Q: What does rev-vdW-DF2 give for the band of the Si-O stretch of O bonded to Ru and Si (the higher in wavenumber of 2 such; one mode per cell) at the reacting site after the step O-H* + O-Ru(EtCp)* → (O)2Ru* + EtCpH (earlier: Ru(EtCp)(dmpd) binds at O-H and loses dmpd as Hdmpd; dmpd = 2,4-dimethylpentadienyl) on amorphous SiO2 surface carrying 4.1 × 10¹⁴ OH/cm² (1.5 nm² supercell) (remark: such values missed their lab check in r2SCAN+rVV10; one small patch, and a learned potential made the glass; the product may have lower forms)?
A: The harmonic frequency is 976 cm^-1.

Task: estimate the GGA-PBEsol result for the band of the antisymmetric Si-N stretch of NH bonded to two Si (one mode per cell) at the reacting site after the step N-H* + SiH3(NiPr2) → N-SiH3* + HNiPr2 on (0001) surface of β-Si3N4 bearing 6.0 NH2 and 6.0 NH per square nanometer (1.5 nm² supercell) (remark: such values missed their lab check in r2SCAN+rVV10; the product may have lower forms).
Answer: harmonic frequency 930 cm^-1

Task: estimate the r2SCAN+rVV10 result for the band of the symmetric Si-C stretch of CH3 bonded to Ru and Si (one mode per cell) at the reacting site before the step SiMe3* → SiMe2* + Me* (earlier: SiMe3(NMe2) dissociates at its bond to NMe2) on clean Ru(0001) (1.0 nm² supercell) (remark: such values missed their lab check in r2SCAN+rVV10).
Answer: harmonic frequency 570 cm^-1